{"compound": "aluminum antimonide", "system": "+1.5% shear strain between [110] and [001]", "method": "optB88-vdW", "elastic strain energy [meV per atom]": 0.806, "shear stress τ [GPa]": 0.569}
{"compound": "LiIrSe2", "space_group": "R-3m", "system": "+3% biaxial strain in the (11-20) plane", "method": "DFT-LDA", "elastic strain energy [meV per atom]": 9.759, "half-trace of the in-plane stress tensor (compression negative) [GPa]": 2.850}
{"compound": "Ba2TaSnO6", "space_group": "P4/mmm", "system": "at 8 GPa", "method": "DFT (r2SCAN)", "a-axis lattice constant [angstrom]": 4.085, "cell length c [angstrom]": 8.173, "ρ [g/cc]": 8.161, "average nearest-neighbor distance ⟨d_NN⟩ [angstrom]": 2.188, "shortest O–neighbor distance in the first coordination shell [angstrom]": 1.965, "longest O bond length in the first coordination shell [angstrom]": 2.043}
{"compound": "AgCd2InS4", "space_group": "I-42m", "system": "-1.5% biaxial strain in the (001) plane", "method": "DFT (PBEsol)", "remark": "without LO-TO splitting", "highest-frequency Γ mode without LO–TO splitting [cm-1]": 311}
{"compound": "MgGeP2O8", "space_group": "C2/m", "method": "DFT (r2SCAN)", "formation energy [eV/atom]": -2.4}
{"compound": "aluminum niobate", "space_group": "Cmmm", "method": "MACE-MPA-0 (machine-learned potential)", "G_VRH [GPa]": 99.06, "Young's modulus (Voigt–Reuss–Hill average) [GPa]": 254.7, "ν (Hill average)": 0.285, "longitudinal wave speed c_L in a polycrystal [km/s]": 8.326, "v_t (polycrystal) [km/s]": 4.563, "Debye temperature from elastic constants [K]": 687.4}
{"compound": "Pb3SnS2Se2", "space_group": "Cmmm", "method": "rev-vdW-DF2", "V/N [A^3/atom]": 29}
{"compound": "Ag5AuIn2", "space_group": "I4/mmm", "method": "OFR2", "average DOS within approximately ±0.2 eV of the Fermi level [states/eV per atom]": 0.309}